Compound  System  Theory  Remark  Result
Fe_3 cluster supported on a MoSe2 monolayer  lowest flat-lying form  r2SCAN+rVV10  the flat form isn't level  minimum intra-cluster Fe-Fe bond length 2.25 Å; min. distance to a surface selenium atom 2.33 Å; net atomic charge summed over the cluster, Bader method 0.91 e; cluster-projected net spin moment, Hirshfeld scheme 8.7 Bohr magnetons; metal–support adhesion energy of the whole cluster, with the free cluster held in its adsorbed shape (positive if bound) 2.29 eV
Fe_6 on clean NiAl(110)  lowest flat-lying form  r2SCAN+rVV10  -  minimum intra-cluster Fe-Fe bond length 2.34 Å; min. distance to a surface nickel atom 2.30 Å; net atomic charge summed over the cluster, Bader method -0.28 e; cluster-projected net spin moment, Hirshfeld scheme 19.0 Bohr magnetons; metal–support adhesion energy of the whole cluster, with the free cluster held in its adsorbed shape (positive if bound) 12.74 eV